formula & symmetry & system & functional & remark & result \\
\hline
Mo vacancy at the Si-terminated MoSi₂(112) surface (C11b structure) & - & surface reconstructed within the as-cleaved cell, lowest-energy structure found & RPBE & the same calculation in r2SCAN missed its lab check on pure metals' adatoms; its lowest form is Si vacancy plus Mo vacancy plus Si adatom; a lower path may exist; a lower form of the defect may exist; may depend on the cell's size; may not be converged with the cell's size; this form of the face wouldn't be stable in equilibrium & migration energy Em for motion along [111̄] 4.13 eV; activation energy Q for [111̄] diffusion, formation plus migration, at exact stoichiometry and 300 °C 5.36 eV; transition-state energy above the lowest-lying metastable state on the migration path along [111̄] 3.70 eV \\
(2×1)-reconstructed Ge(100) surface with each dimer atom capped by one H & - & surface Ge atom (bonded to 3 Ge, and to C of the adsorbate; level with the adsorbate-free surface's top heavy atom) beside the adsorbed product of the step Ge-H* + ZnEt2 → Ge-Et* + ZnHEt, surface coverage 0.78 nm⁻² & r2SCAN ΔSCF on r2SCAN+rVV10 geometries & a 3p hole stands in for the 3d one; the product may have lower forms & Ge 3d5/2 BE (vs. E_vac of the adsorbate-free surface, one-point calibration to experiment) 33.73 eV; ΔEB(Ge 3d5/2) relative to the substrate line 0.07 eV; Ge 3d5/2 initial-state shift vs. the substrate line -0.11 eV; final-state contribution to the Ge 3d5/2 core-level shift relative to the substrate peak 0.18 eV \\
N₂H₄/α-cristobalite SiO₂(101) with 4.9 F nm⁻² & - & coverage 0.61 × 10¹⁴ cm⁻², molecular state & RPBE-D3//r2SCAN+rVV10 & not checked against measurements & adsorption energy (negative if bound) -0.39 eV \\
amorphous In-Ga-O with In:Ga = 1:1 & - & Ga atom (bonded to 4 O; to 5 O without the defect; 2.28 Å from the defect) at interstitial H (charge -1; as a hydroxyl; nearest metals Ga at 2.3 Å, Ga at 2.6 Å, In at 2.6 Å, Ga at 2.6 Å and In at 2.7 Å) & r2SCAN & not checked against measurements; a learned potential made the glass; metals trap two of the electrons, and in HSE06 such forms are almost never as stable as charge +1; includes a lasting rearrangement of the glass; without the cell's charged background, about 0.2 eV higher per unit of positive charge; with the core hole its sign may differ & initial-state Ga 1s core-level binding energy shift relative to the Ga average in the defect-free film 0.35 eV; initial-state contribution to the Ga 1s binding energy shift, referenced to the same atom with no defect present 0.21 eV \\
HCHO* → HCO* + H* on Rh(111) precovered with 3.0 PF₃/nm² & - & slab area 1.01 × 10⁻¹⁴ cm² per cell & harmonic transition-state theory on r2SCAN+rVV10//rev-vdW-DF2 & the same calculation in rev-vdW-DF2 missed its lab check on clean surfaces' barriers; the slab's lower magnetic state isn't used & log10(kf/s⁻¹) at 200 °C 13.0; log10(kf/s⁻¹) at 300 °C 13.1; log10(kf/s⁻¹) at 400 °C 13.1; common logarithm of the rate constant of the back reaction in s⁻¹ per site, at 300 °C and unit coverages 6.8 \\
fluorinated w-ZnO(101̄0), 11.9 F nm⁻² & - & surface O atom (bonded to 3 Zn; 2.8 Å below the adsorbate-free surface's top heavy atom; one of 2 alike) beside reacted SiHCl3 (split into Cl2HSi (on O) and Cl (on Zn)), surface coverage 0.75 nm⁻² & PBEsol ΔSCF on r2SCAN+rVV10 geometries & its lab check passed, but had no case like this; the surface is metastable, as it has a lower form; other products may be lower & O 1s BE (vs. E_vac of the adsorbate-free surface, one-point calibration to experiment) 536.33 eV; ΔEB(O 1s) relative to the substrate line -0.87 eV \\
interstitial oxygen close to the interface of a-HfO₂ on 1L WS₂ & - & 3.7 Å into the amorphous HfO2 from interface 2, bonded to 2 Hf at charge 0, bonded to 4 Hf at charge -2, Fermi level at the VBM of monolayer WS2, against O2 molecules & HISS & one site in one model; includes a wider rearrangement of the stack; its depth differs with its charge; not checked against measurements & E_form(q = -2) 2.60 eV \\
parallel bilayer of MoSi2N4 in AbBcBbA AbBcBbA stacking & - & out-of-plane pressure of 4 GPa, stacking labeled bottom to top, anions in uppercase & rev-vdW-DF2 & not checked against measurements & energy (enthalpy) relative to AbBcBbA BcCaCcB stacking 136.41 meV per unit cell; vdW gap d_vdW (atomic plane to atomic plane) 3.134 Å \\
β-Si₃N₄ & - & defect pair of a substitutional germanium impurity at the silicon site and a substitutional phosphorus impurity at the silicon site, total spin moment of 1 μB in the 0 charge state and 0 μB in the -1 charge state, with a metastable structure in the 0 charge state & HSE06 & one charge is never the lowest (negative U); it has rearranged away from the named sites & generalized coordinate change ΔQ, charge states 0/-1 8.58 amu^½ Å; largest single-atom relaxation between charge states 0 and -1 1.40 Å \\
TaSi₂ & P6₂22 & free-standing [101̄0] nanowire (d = 0.58 nm), 15 atoms/cell, cell formula Ta₅Si₁₀ & PBEsol on rescaled r2SCAN geometries & this method missed its lab check on elements' work functions; partly reconstructed from the ideal cut & Φ 4.36 eV \\
hydrolytic Si–Cl bond cleavage by aqueous acid (H₃O⁺) in the Si(SiH₃)₃–Cl cluster model of halogen-etched Si & - & no-adduct direct mechanism, +1 explicit H2O, 1 M etchant & r2SCAN-D4/SMD//B3LYP-D4 & this method missed its lab check; no saddle was found, so a constrained structure stands in for it; with so few waters the separated reactants lie too high, so the etchant seems too reactive & ΔG‡ relative to separated reactants (Si-O forming, Si-Cl breaking, 25 °C) 120.9 kJ/mol \\
Al(CH3CH(CH2)CH3)Cl adsorbed on Al-terminated D023-ZrAl3(110) & - & - & rev-vdW-DF2 & - & shortest interfacial Al–Zr bond, adsorbate Al to surface Zr 2.80 Å; shortest aluminum-aluminum bond from adsorbate to surface 2.86 Å; shortest interfacial Cl–Al bond, adsorbate Cl to surface Al 2.39 Å; internal Al-C bond length of the adsorbate 1.99 Å; maximum C-C bond length within the adsorbate 1.54 Å; internal Al-Cl bond length of the adsorbate 2.39 Å \\
clean TiN(100) & - & C atom (bonded to 2 H, O and C; one of 4 alike) of intact adsorbed Si(OEt)4, surface coverage 0.86 nm⁻² & PBEsol ΔSCF on r2SCAN+rVV10 geometries & not checked against measurements; the hole is probably overscreened in this small cell & core-level C 1s binding-energy shift (relative to C bonded to 2 H, O and C in gaseous Si(OEt)4, after adding the adsorbate-free surface's work function) -1.74 eV \\
solvated intermediate in oxidation of the Si-Si bond of cluster SiF₃-SiH₃ (Si model) by ClO⁻ in aqueous solution & - & 3 further explicit waters, etchant at 1 mol/L, multistep oxidation; at this point: adduct & ωB97M-V/SMD//B3LYP-D4 & - & Wiberg bond index of the Si–Si bond to the leaving group 0.88; IAO partial charge of the central Si 1.65 e; leaving-silicon IAO charge 0.25 e; Wiberg bond index of the newly formed Si–O bond 0.69 \\
rutile TiO2 & P42/mnm & Co on Ti's site, charge -2, spin 3/2, about D2h symmetry, nucleus: Co with 6 O at 2.05 to 2.08 Å, part of the defect and with the most spin & DD-PBE0 on HSE06 geometries & - & N↑ − N↓ in the atom's Voronoi cell 2.657 electrons \\
HfZrO₄ & Pc & defect pair of a substitutional silicon impurity at the hafnium site and the oxygen vacancy, at an O site coordinated by 2 Hf and 1 Zr (mean distance 2.11 Å), magnetic moment 0 μB in charge state 0 and 1 μB in charge state -1, metastable configuration in charge state 0 & r2SCAN & this method missed its lab check & (0/-1) acceptor level above the valence band 3.76 eV; (0/-1) acceptor level below the conduction band 0.71 eV \\
single Cu adatom on a 1-ML pseudomorphic Cu film on Pt(111) & - & - & r2SCAN+rVV10 & this method missed its lab check on metal adatoms; the program warned about an electronic state; the added element's arrangement is assumed & adatom binding energy relative to the free atom (negative = bound) -3.329 eV \\
gas-phase reaction Hf(N(CH3)2)3Cp + Si(NH2)4 → Hf(N(CH3)2)2(NH2)Cp + Si(NH2)3(N(CH3)2) & - & second reactant: a molecular model of an amino group; surface modeled: silicon nitride & r2SCAN-D4//ωB97X-D3(BJ) & not checked against measurements & ΔH of reaction at 298 K 3.0 kJ/mol \\
amorphous Zr2Al2O7 & - & reaction Zr-O + H2 → Zr-H + H-O of one molecule with one Zr-O bond, at one 2.16 Å bond picked as typical, with the attacked Zr bonded to 6 O, and the leaving O to 1 Al and 2 Zr at angles of 117° and 125° to the bond & PBE0-D3(BJ) on r2SCAN+rVV10 geometries & the same calculation in r2SCAN+rVV10 missed its lab check on reaction energies; a learned potential made the glass; other bonds change too; the search is unsure in glasses with a metal; the attacked bond doesn't fully break & energy of reaction from the separated gas molecule and glass, negative when energetically favored 1.33 eV \\
P42/nmc-phase Hf₀.₅Zr₀.₅O₂ whose cation sites are 6.25% La and whose anion sites are 3.12% H & - & zero external stress, random alloy modelled by one Hf₁₅Zr₁₅La₂O₆₂H₂ SQS & r2SCAN+rVV10 & - & ρ 8.124 g cm⁻³; effective polar phonon frequency 164 cm^-1 \\
monoclinic HfO₂ & P2₁/c & defect pair of a substitutional aluminum impurity at the hafnium site and a substitutional tantalum impurity at the hafnium site, lowest formation energy configuration for each q & r2SCAN & the pair may not be bound; not checked against measurements & relaxation volume of the defect with charge -2, electron chemical potential at the VBM -0.5 Å³; defect relaxation volume in charge state -2 at EF = E_CBM -2.3 Å³ \\
amorphous Ga-Zn-O with Ga:Zn = 1:2 & - & O atom (bonded to 2 Ga and 2 Zn; to 2 Ga and 1 Zn without the defect; 2.85 Å from the defect) at an O vacancy (charge 0; the missing O was bonded to 1 Ga and 3 Zn; nearest metals Zn at 1.6 Å, Zn at 1.7 Å, Ga at 1.8 Å, Zn at 2.3 Å and Zn at 3.5 Å) & HSE06 on r2SCAN geometries & such values missed their lab check; a learned potential made the glass & ¹⁷O NMR quadrupolar coupling parameter C_Q 3.94 MHz \\
second transition state for cleavage of the Si–N bond in the SiCN cluster model Si(CH₃)(NH₂)₂-NHSiH₃ by H₂F₃⁻ in water & - & 3 further explicit waters, etchant at 1 mol/L, associative path; at this point: 2 H transfers & B3LYP-D4/C-PCM & - & Si–N distance to the leaving group 1.732 Å; absolute value of the imaginary frequency 710 cm^-1 \\
layered hexagonal (held flat) Al0.67Sc0.33N with Mg on 4.17% of the cation sites and Si on 4.17% of the cation sites & - & stress-free, one quasi-random Al28Sc16Si2Mg2N48 cell & HSE06 on r2SCAN+rVV10 geometries & not checked against measurements & total energy relative to the wurtzite structure 73.0 meV per formula unit \\
tetragonal GeO₂ & - & substitutional tungsten impurity at the germanium site, total magnetization (μB): 1 for q = +1, 2 for q = 0 & DD-r2SCAN & such values missed their lab check & emission linewidth at 0 K for hole capture by the 0 charge state 0.65 eV \\
orthorhombic Sb₂Se₃ & Pnma & interstitial oxygen, atoms exchanged with reservoirs of the pure elements & rev-vdW-DF2 with HSE06 band edges & a lower state may be missing; not checked against measurements & defect formation energy with EF halfway between the VBM and CBM -1.03 eV; favored charge state for the Fermi level at the gap center -2 e \\
gaseous SiH(OEt) & - & name: ethoxohydridosilicon & binary-encounter-Bethe (BEB) theory on G0W0 levels//ωB97X-D3(BJ) & this method missed its lab check & peak total electron-impact ionisation cross-section 11.4 Å² \\
gas-phase dissociative electron attachment e⁻ + TeCl(NHtBu) → Te(NHtBu) + Cl⁻ & - & - & PBE0-D3(BJ)//ωB97X-D3(BJ) & not checked against measurements & thermodynamic threshold (T = 0 K) -0.74 eV \\
amorphous In-Ga-Zn-O (In:Ga:Zn = 3:2:1) & - & O atom (neighbours Ga at 1.86 Å (which has 4 O), In at 2.11 Å (5 O), In at 2.20 Å (6 O)), melt-quench model no. 5, without defects, 1 eV smearing, energy calibration from the experimental ZnO peak position & LAK with a full core hole on r2SCAN geometries & such values missed their lab check; a learned potential made the glass & O K-edge onset energy (σ = 0.25 Mb) 531.79 eV; normalized first moment of the O K-edge XAS spectrum over 528–548 eV 538.18 eV; O K-edge XANES peak energy (peak 1 of 4) 533.8 eV; O K-edge XAS peak position (peak 2 of 4) 536.6 eV; oxygen K-edge NEXAFS peak position (3rd peak out of 4) 542.0 eV; energy of the 4th of 4 peaks in the oxygen K-edge X-ray absorption spectrum 544.1 eV \\
solution equilibrium [Y(C₄H₄O₆)(H₂O)₅]^+ + H₂O <=> [Y(C₄H₃O₆)(H₂O)₆] + H^+ (water as solvent) & - & ligand, in any protonation state: L-tartrate & ωB97M-V/C-PCM//B3LYP-D4 with no outer waters and a literature proton hydration energy & the same calculation in ωB97M-V/SMD missed its lab check & negative base-10 logarithm of the acid dissociation constant at 25 °C 6.5 \\
aqueous oxidation of the Ge-Ge bond of Ge(OGeH3)2(GeH3)-GeH3 (a cluster model of germanium under its native oxide) by HO2⁻ & - & reactants plus 3 explicit H2O, etchant conc. 1 M, multistep oxidative route & r2SCAN-D4/SMD//B3LYP-D4 & this method missed its lab check; the change with temperature is unreliable; ωB97M-V's barriers for Ge and SiGe are far above those from measured etch rates & decadic logarithm of the Eyring–Polanyi rate per bond in s⁻¹ at 80 °C with etchant at 1 mol dm⁻³ 7.1 \\
zinc blende GaN with Mg on 16.7% of the cation sites and Ge on 16.7% of the cation sites & - & stress-free, one quasi-random Ga32Mg8Ge8N48 cell & r2SCAN+rVV10 & not checked against measurements & total energy relative to the wurtzite structure 1.4 meV per formula unit \\